(110)-cut slab of alpha-PbO2-type GeO2 (Pbcn) with 3 cationic layers and vacuum on both sides, indexed on a 4.3 × 5.3 × 4.8 Å cell, bare by r2SCAN+rVV10 (remark: not checked against measurements) → surface stress component parallel to the 4.77 Å lattice vector (positive = tensile) -2.42 N/m, diagonal component of the surface stress tensor perpendicular to the 4.77 Å lattice vector (tension taken as positive) -1.96 N/m, magnitude of the surface shear stress along the 4.77 Å cell edge 0.00 N/m